Calculated properties

With r2SCAN+rVV10, we obtain for C11H12N2O2 (space group P21) a formation energy of -0.2 eV per atom.
With r2SCAN+U, we obtain for PuNa2Br2Cl4 (space group C2/m) a formation energy of -1.9 eV per atom.
Calculations on PdRb2I3Br (space group Amm2) with r2SCAN+rVV10 yield a formation energy of -1.1 eV per atom.
Calculations on TbSb3S6 (space group P21/m) with r2SCAN+rVV10 yield a formation energy of -0.8 eV per atom.
Calculations on Ir2RhW (space group Amm2) with r²SCAN yield a formation energy of -0.3 eV per atom.
Calculations on ordered Rb1.5Na0.5Se (space group Ibam) with r2SCAN+rVV10 yield a formation energy of -1.2 eV per atom.
With r2SCAN+rVV10, we obtain for C15H17NO2 (space group P-1) a formation energy of -0.2 eV per atom.
With r²SCAN, we obtain for InTa3C2 (space group P63/mmc) a formation energy of -0.6 eV per atom.